Within transition-state theory on rev-vdW-DF2//r2SCAN+rVV10, Mo(CO)6 adsorbed on a full inhibitor layer of 1-octanethiol (bound by OctSH → C8H17S* + ½ H2; 5.9 per nm²), less one molecule per cell, on bare Mo(110) (1.54 nm² cell, gas at 10 Pa) (remark: not checked against measurements; the reference layer relaxed to a lower form; with estimated vibrations) is found to have a log₁₀ of the equilibrium fractional surface coverage of the undissociated molecule at 250 °C, reactions excluded of -11.0.
Within transition-state theory on ωB97M-V//r2SCAN+rVV10, dicarbonyl(cyclopentadienyl)(ethyl)ruthenium adsorbed on a full inhibitor layer of (dimethylamino)trimethylsilane (bound by SiMe3(NMe2) + H* → SiC3H9* + C2H7N; 2.8 per nm²) on amorphous SiO₂ surface with an OH density of 4.1 nm⁻² (1.45 nm² cell, gas at 10 Pa) (remark: not checked against measurements; one patch of a glass that a learned potential made; the slab has a lower form; with estimated vibrations) is found to have a log₁₀ of the equilibrium fractional surface coverage of the undissociated molecule at 250 °C, reactions excluded of -8.0.